Q: What does DFT (LDA) give for ordered Ti2CTe1.5Se0.5 (Amm2) (remark: doubtful: it includes the strain energy of another functional's geometry)?
A: The excess enthalpy over a mechanical mixture of I4/mmm Ti2CTe2 and I4/mmm Ti2CSe2 is -2.007 meV atom⁻¹.